DFT results

rev-vdW-DF2 run on α-cristobalite SiO2(101) slab bearing 4.9 single silanols (≡Si-OH) per square nanometer of surface, band of the C-N stretch of N bonded to C and Mo (mixed with the Mo-N stretch of N bonded to C and Mo; the higher in wavenumber of 2 such; one mode per cell) at the reacting site after the step O-H* + Mo(NtBu)2(NMe2)2 → O-Mo(NtBu)2(NMe2)* + HNMe2, 1.6 nm² cell (remark: such values missed their lab check in r2SCAN+rVV10; the product may have lower forms) finished: ν̃_harm = 1232 1/cm
r2SCAN+rVV10 run on bare GaN(10-10) surface, band of the antisymmetric C-H stretch of CH3 bonded to Si (the highest in wavenumber of 3 such; 2 modes per cell) at the reacting site after the step SiMe3(NMe2) → SiMe3* + NMe2*, 1.0 nm² cell (remark: the product may have lower forms) finished: mean harmonic wavenumber weighted by IR intensity = 3156 1/cm, anharmonic vibrational frequency in the Morse approximation = 3027 1/cm, harmonic frequency with H replaced by D = 2330 1/cm
DFT (PBEsol) run on Si(110) covered with hydrogen except at the reacting site, band of the bend of SiH bonded to three Si (4 modes per cell) beside the reacting site before the step SiH3Cl(g) → SiH3* + Cl* (at two bonded surface atoms (bare Si and bare Si)), 1.3 nm² cell finished: mean harmonic wavenumber weighted by IR intensity = 592 1/cm
DFT (PBEsol) run on amorphous InGaZnO4 surface model (OH coverage = 6.9 nm⁻²), band of the O-H stretch of OH bonded to Ga (one mode per cell) at the reacting site after the step O-SiH3* + H2O → O-SiH2(OH)* + H2 (earlier: SiH3(NiPr2) binds at O-H and loses NiPr2 as HNiPr2), 1.2 nm² cell (remark: such values missed their lab check in r2SCAN+rVV10; one small patch, and a learned potential made the glass; the product may have lower forms) finished: ν̃_harm = 3704 1/cm
rev-vdW-DF2 run on aminated monoclinic HfO2(001), with 3.8 bridging NH2 and 3.8 bridging OH per nm², band of the scissor of NH2 bonded to two Hf (one mode per cell) at the reacting site before the step N-H* + SiMe3(NMe2) → N-SiMe3* + HNMe2, 1.1 nm² cell (remark: such values missed their lab check in r2SCAN+rVV10) finished: ν̃_harm = 1516 1/cm
r2SCAN+rVV10 run on β-Si3N4(0001) with 6.0 NH2 and 6.0 NH per nm², band of the rock of CH3 bonded to N (mixed with the antisymmetric N-C stretch of CH3 bonded to N; the 2nd highest in wavenumber of 3 such; 2 modes per cell) at the reacting site after the step N-H* + HfCp(NMe2)3 → N-Hf(C5H5)(NMe2)2* + HNMe2, 1.5 nm² cell (remark: such values missed their lab check in r2SCAN+rVV10; the product may have lower forms) finished: mean harmonic wavenumber weighted by IR intensity = 1155 1/cm, harmonic frequency with H replaced by D = 927 1/cm